Computed values

H/Ge(110), neutral Te atom on Ge's site, 1.36 nm² cell
functional: r2SCAN+rVV10
remark: this method missed its lab check; includes a rearrangement of the surface
E$_{seg}$ (layer 6 → layer 2), negative if favorable: -0.98 eV

H-terminated GaN(0001), neutral Sb atom on N's site, H on three top atoms in four, 1.05 nm² cell
functional: HSE06-D3(BJ)//r2SCAN+rVV10
remark: r2SCAN+rVV10 missed its lab check; includes a rearrangement of the surface; other bonds change too
E$_{seg}$ (layer 6 → layer 2), negative if favorable: -4.72 eV